tetragonal Ni4PdMn (P4mm); DFT-r2SCAN; density of states within about 0.4 eV of the Fermi level: 0.879 states/eV per atom; spin polarisation near the Fermi level: -62.34 %; shear modulus (Hill average): 72.99 GPa; Young's modulus (Hill average): 193.5 GPa; elastic constant C11: 285.6 GPa; elastic constant C12: 96.23 GPa
rhombohedral Y8Ge3SbTe4 (R-3m); DFT (LDA); density of states within about 0.4 eV of the Fermi level: 0.229 states/eV per atom
orthorhombic Ir4La3P4 (Immm), La_i (q = 0), calculated in a cell of 33 atoms; TM; density of states within about 0.4 eV of the Fermi level: 0.473 states/eV per atom
Ba2GaTe4 (P21/m), P substituting for Te (site 2 of 3), 1 in 16; OFR2 (remark: doubtful: the k-mesh, or the interpolation on it, may be too coarse); density of states within about 0.4 eV of the Fermi level: 0.399 states/eV per atom